[PET-MAD-S 1.6 (machine-learned potential)] Ti2MoWGe4Si4 [C2]: formation energy = -0.3 eV/atom